{"formula": "interstitial W in a-SiN:H with 20 at.% H", "case": "q = +2, ensemble mean over amorphous models, lowest-energy site in each", "xc": "r²SCAN", "remark": "the glass is a bond-switching model", "QTAIM charge of W [e]": 1.55, "total spin moment of the cell [μB]": 0.5}
{"formula": "bixbyite In2O3", "sg": "Ia-3", "case": "W on In's site next to Zn on In's site, charge +2, on the In site with 6 O at 2.13 to 2.23 Å, atom: W with 6 O at 1.83 to 2.14 Å, part of the defect", "xc": "r²SCAN", "ground-state q_Bader(W) [e]": 3.03}
{"formula": "clean Ir(111) surface", "case": "W atom (bonded to O and 4 Cl, and to 2 Ir of the surface) of intact adsorbed WOCl4, at a coverage of 0.98/nm²", "xc": "r2SCAN on r2SCAN+rVV10 geometries", "remark": "partly dissociated, with a bond stretched by over 18%; at best metastable, as a reacted form is lower", "Bader atomic charge q(W) in the electronic ground state [e]": 2.09, "QTAIM charge of W in the presence of the core hole, including the hole's charge [e]": 1.63, "screening electrons gained by the adsorbate with the core hole (Bader count, which overstates charge transfer)": 1.19}
{"formula": "HZO", "sg": "#7", "case": "tungsten-yttrium pair (W_Hf–Y_Zr), polar orthorhombic phase, Hf and Zr in alternate (001) planes, charge +1, atom: W with 7 O at 1.84 to 2.24 Å, part of the defect", "xc": "r²SCAN", "ground-state q_Bader(W) [e]": 3.05}